magnesium-doped Hf0.75Zr0.25O2, antipolar orthorhombic phase (Pbca), 6.25% of cation sites doped, 3.12% of oxygen sites vacant as compensation (0 GPa, Hf23Zr7Mg2O62 quasirandom supercell, single configuration) was studied in r2SCAN+rVV10, where its effective coordination number of O equals 3.4 and its mean bond length of oxygen atoms equals 2.129 Å.
Within r2SCAN+rVV10, polar orthorhombic Hf0.5Zr0.5O2 (space group 29) with cation-site Ba at 3.12% and compensating O vacancies on 1.56% of the O sublattice (Zr16Hf15BaO63 SQS supercell, one configuration, matched to the polar phase's (001) plane at -1% biaxial strain, own lowest-energy orientation) is found to have an effective coordination number of O of 3.3 and a mean bond length of oxygen atoms of 2.129 Å.